Calculated properties

## gaseous Si(SiH3), name: (silyl)silicon
binary-encounter-Bethe (BEB) theory on G0W0 levels//ωB97X-D3(BJ) results
remark: not checked against measurements
electron impact energy at maximum σ_ion: 51 eV

## substrate-free ZrO2 film 6 cation layers thick, cut parallel to the (-111) plane of the monoclinic P21/c crystal, 2 × 1 lateral supercell, no passivation, La_Zr ×2 and V_O ×1 per 89 Å² cell, dopants in the outermost cation plane
r2SCAN+rVV10 results
remark: not checked against measurements; the k-mesh can miss a band edge
depth of the valence band maximum below the vacuum level of the face near the dopants: 6.10 eV
ionization potential on the side away from the dopants: 6.85 eV
EA (surface nearest the dopants): 2.21 eV
χ (surface far from the dopants): 2.96 eV
calculated band gap (counting any surface states): 3.89 eV

## Ti(N(CH3)2)3Cp adsorbed on Si-terminated C54-TiSi2(111) precovered with 8.8 Cl per nm², lateral cell area: 1.82 nm²
optB88-vdW//rev-vdW-DF2 results
remark: the same calculation in rev-vdW-DF2 missed its lab check on clean surfaces; may include a further rebuilding of the surface
formation energy E_f with respect to Ti(N(CH3)2)3Cp(g): -1.03 eV

## one additional He atom incorporated in an amorphous TaN matrix, avg. over cells, w/o ZPE
PBEsol on rescaled r2SCAN geometries results
remark: not checked against measurements; a learned potential made the glass
incorporation energy at the most stable site per atom, relative to He gas: 0.69 eV

## a free-standing (101) film of 8 cation layers cut from polar orthorhombic (Pca21) Hf0.5Zr0.5O2, polar axis c, Hf and Zr in alternate planes, with 1 × (O replaced by N on the positive face and O replaced by F on the negative face) per 37 Å² cell
HSE06 on r2SCAN+rVV10 geometries results
remark: not checked against measurements; the bare film is only metastable
energy change from the bare film (per pair of charges put on the faces, taking up HF and NH3 and giving off H2O, negative if favorable): -0.364 eV
ionisation energy minus that of the adsorbate-free film (taken from the bulk valence band edge, mean of both sides): 0.47 eV

## amorphous 1:3:2 indium-gallium-zinc oxide, Ga atom (bonded to 5 O; to 4 O without the defect; 2.64 Å from the defect) at an O vacancy (charge 0; the missing O was bonded to 3 Ga; nearest metals Ga at 1.6 Å, Ga at 2.5 Å, Zn at 2.6 Å, Ga at 2.6 Å and Ga at 3.3 Å)
HSE06 on r2SCAN geometries results
remark: such values missed their lab check; a learned potential made the glass
⁷¹Ga NMR quadrupolar coupling parameter C_Q: -16.9 MHz

## adsorbate-free Cu (100) facet, surface Cu atom (bonded to H and 8 Cu; level with the adsorbate-free surface's top heavy atom; one of 4 alike) beside reacted trisilylamine (split into H8NSi3 (on Cu) and H (on Cu)), surface concentration Γ = 0.99 nm⁻²
PBEsol ΔSCF on r2SCAN+rVV10 geometries results
remark: its lab check passed, but had no case like this; other products may be lower
Cu 2p3/2 core-level binding energy (CLBE, Fermi-level reference, aligned to one measured peak): 932.65 eV
Cu 2p3/2 binding energy shift relative to the substrate peak: -0.16 eV

## 4H-SiC in P63mc, C on Si's site next to F on C's site, on the hexagonal site of Si and the quasi-cubic site of C, net spin 1 μB at charge +2 and 0 μB at charge +1
HSE06 results
remark: may be a broken-symmetry spin state
(2+/1+) CTL above the VBM: 1.78 eV
(2+/1+) CTL below the CBM: 1.36 eV

## α-aluminium oxide, Si_Al–H_i pair, spin magnetic moments of 1 and 0 μB in charge states +1 and 0, respectively, metastable in charge state +1
DD-r2SCAN results
remark: one charge is never the lowest (negative U); such values missed their lab check
lattice relaxation energy in charge state +1, starting from the relaxed structure of charge state 0: 2.40 eV
Huang–Rhys factor in charge state +1, starting from the geometry of charge state 0: 25
energy of the effective phonon mode at charge +1, 1D configuration coordinate for the +1/0 transition: 94 meV
lattice relaxation energy in charge state 0, starting from the relaxed structure of charge state +1: 3.07 eV
Huang–Rhys factor in charge state 0, starting from the geometry of charge state +1: 35
energy of the effective phonon mode at charge 0, 1D configuration coordinate for the +1/0 transition: 85 meV

## Rh(111) (clean surface), ordered monolayer of the alcohol C8H18O (R-OH → RO* + ½ H2, R = octyl), grafting density 5.36 molecules/nm², 1 per simulation cell
rev-vdW-DF2 results
remark: this kind of calculation missed its lab check
monolayer height, measured from the uncoated surface's highest atom to the molecules' highest atom with H omitted: 11.3 Å

## O vacancy near the interface of a SiO2 layer on the polar faces of GaN, 1.1 Å into the amorphous SiO2 from interface 2, the N face, (000-1), of GaN against SiO2, total charge 0, reaction: Si-Si + HF → Si-F + H-Si
RPBE results
remark: one path at one site in one model; more than one step, with one saddle converged; not checked against measurements
energy barrier from the initial state to the transition state: 2.06 eV
reverse barrier: 1.56 eV

## amorphous InGaO_x (In/Ga = 2/1), O atom (bonded to 4 In; 2.63 Å from the defect) at an O vacancy (charge 0; the missing O was bonded to 4 In; nearest metals In at 1.6 Å, In at 2.2 Å, In at 2.2 Å, In at 2.6 Å and In at 3.6 Å)
r2SCAN results
remark: such values missed their lab check; a learned potential made the glass
nuclear quadrupole coupling constant C_Q of ¹⁷O: -1.58 MHz
electric-field-gradient (EFG) asymmetry η: 0.69

## clean Ge/Si(001)-(2×1) surface with three Ge layers on top, reaction SiH4(g) → SiH3* + H* (dissociative adsorption) at the two atoms of one dimer (bare Ge and bare Ge), lateral cell area of 2.36 nm²
r2SCAN+rVV10 results
remark: this method missed its lab check on barriers
barrier height referenced to the adsorbed state: 0.68 eV
saddle-point energy relative to the separated reactants: 0.29 eV
reverse barrier: 1.79 eV
ΔE‡_overall, largest rise from any state to a subsequent one: 0.68 eV

## the reaction SiH(CH3)3* → SiH(CH3)2* + CH3* on Ru(0001) precovered with 9.8 O per nm², 1.02 nm² cell
harmonic transition-state theory on RPBE//rev-vdW-DF2 results
remark: the barrier may be too high, as the path starts above the reactants' lowest state; the layer rearranges into a higher form than its reference, and a lower one may exist; DFT didn't follow the whole path; may be too fast, as any rise to the separated fragments isn't counted
decadic logarithm of the forward rate coefficient in s⁻¹ at 200 °C: -11.0
decadic logarithm of the forward rate coefficient in s⁻¹ at 300 °C: -7.2
decadic logarithm of the forward rate coefficient in s⁻¹ at 400 °C: -4.5

## (101) surface of α-cristobalite SiO2 with 4.9 Q³ silanols per nm², reaction O-W(NtBu)2(NMe2)* + H2O2 → O-W(NtBu)2(OOH)* + HNMe2 (co-reactant's ligand exchange; following O-H* + W(NtBu)2(NMe2)2 → O-W(NtBu)2(NMe2)* + HNMe2; the grafted W is bonded to one O of the surface), lateral cell size 1.63 nm²
transition-state theory on HSE06-D3(BJ)//r2SCAN+rVV10 results
remark: r2SCAN+rVV10 missed its lab check on barriers; the products lie above the transition state
log10 of the gas-surface reaction rate per available site (s⁻¹) at a reactant partial pressure of 1 Torr and 100 °C: 1.1
log10 of the gas-surface reaction rate per available site (s⁻¹) at a reactant partial pressure of 1 Torr and 200 °C: 0.8
log10 of the gas-surface reaction rate per available site (s⁻¹) at a reactant partial pressure of 1 Torr and 300 °C: 0.6
log10 of the gas-surface reaction rate per available site (s⁻¹) at a reactant partial pressure of 1 Torr and 400 °C: 0.5
log10 of the rate constant (s⁻¹) for reaction from the adsorbed state at 100 °C: 3.9
log10 of the rate constant (s⁻¹) for reaction from the adsorbed state at 200 °C: 5.6

## extra H atom at an interstitial site near the amorphous HfO2/amorphous In2O3 interface, on the a-In2O3 side, 0.9 Å from interface 1, bonds: 1 O at charge +1, 1 In at charge -1, Fermi level at the valence band maximum of a-In2O3, chemical potential from H2 molecules
HISS results
remark: one site in one model; not checked against measurements
E^f (q = +1): -4.16 eV